Calculated properties

Q: What does r2SCAN+rVV10+SOC give for rhombohedral W4Mo3 in R3m?
A: The mean density of states in a window of roughly ±0.2 eV centred on EF is 0.451 states/eV per atom.

Task: estimate the PBEsol result for the (11-20) surface of SrMgAuAg in R3m (11.7 Å film).
Answer: vacuum work function 3.5 eV